Calculated properties

Within HSE06, a (11-20)-oriented surface of rhombohedral Al4P3As (R3m) (film thickness 7.9 Å) is found to have an electron affinity χ of 4.07 eV.

A nanosheet of PtSe2 was studied in PBEsol, where its electron affinity χ equals 4.34 eV.

A (10-10)-oriented surface of 2H-GaSb (film thickness 3.7 Å) was studied in r²SCAN, where its electron affinity χ equals 3.68 eV. Experimentally, GaSb (zinc blende, F-43m) has an electron affinity of 4.06 eV.

A (110)-oriented surface of zinc-blende ZnTe (film thickness 13.1 Å) was studied in HSEsol, where its electron affinity χ equals 3.44 eV. As measured, ZnTe (cubic, F-43m) has an electron affinity of 3.5 eV.

A nanosheet of rhombohedral Ga2SeS (R3m) (2-layer stack) was studied in PBE (remark: doubtful), where its electron affinity χ equals 3.48 eV.

A (110)-oriented surface of CsCl-type CsBr (Pm-3m) (film thickness 12.0 Å) was studied in PBEsol, where its electron affinity χ equals 1.26 eV.

Within LDA, a nanosheet of GaInS2 is found to have an electron affinity χ of 4.64 eV.

Within LDA, the (10-10) surface of wurtzite CdS (P63mc) (14.6 Å film) is found to have an electron affinity χ of 4.57 eV. In the lab, CdS (P63mc) shows an electron affinity of 4.5 eV (approximate value).